DFT results

K23Bi8CuCl48 (potassium bismuth copper chloride) in P1, No. 1 by HSEsol => volume 31.1 Å³/atom